DFT results

* cubic Ca$_6$GeO$_8$ [Fm$\bar{3}$m, cubic]: r2SCAN electron density of states mass 0.43 m_e, effective density of conduction states at 300 K 7e+18 per cm³, distance to the next conduction band 1.65 eV, hole mass 2.0 m_e, hole density of states mass 7.8 m_e, effective density of valence states at 300 K 5.5e+20 per cm³